1. tetragonal PbZr(PO4)2 in #119: r2SCAN meta-GGA formation energy per atom -2.52 eV atom⁻¹
2. PdPbBi in P213: r2SCAN+rVV10 formation energy per atom -0.15 eV atom⁻¹